Calculated properties

With r2SCAN+U, we obtain for Cu3WO5 in C2/m a ΔE_f of -1.26 eV per atom.